| Compound | Case | Functional | Remark | Relaxed depth of the O that stays (below the host's highest atom, negative above it) [Å] | Number of the slab's bonds left broken (between the atoms that remain, after relaxing) | Number of new bonds in the slab (between the atoms that remain, after relaxing) |
|---|---|---|---|---|---|---|
| fluorinated monoclinic HfO2(-111), with 18.3 F per nm² | one impact of a neutral 5 eV O atom, incident along the normal, on a line that passes 1.14 Å from F 1.0 Å above the top and 1.30 Å from Hf 0.5 Å below the top, slab at 0 K | RPBE molecular dynamics | not checked against measurements; the slab relaxed to another structure in this functional; one trajectory, not a mean | -0.8 | 3 | 3 |